Task: estimate the DFT (PBEsol) result for La₂AgSb₃O₁₁ (space group Pn3̄, cubic).
Answer: modulus of rigidity (G) 47 GPa and Young's modulus E 124 GPa

Task: estimate the DFT (r2SCAN) result for Hf₂(O₂)(PO₄)₂ (space group Cmce, orthorhombic).
Answer: modulus of rigidity (G) 76 GPa and Young's modulus E 199 GPa

Q: What does DFT (r2SCAN) give for Nb₂MnFeSi₂ (space group P2₁/m, monoclinic)?
A: The modulus of rigidity (G) is 110 GPa and the Young's modulus E is 275 GPa.

Task: estimate the DFT (PBEsol) result for Cs7LaIr6O21 (space group P63/mmc).
Answer: modulus of rigidity (G) 20 GPa and Young's modulus E 55 GPa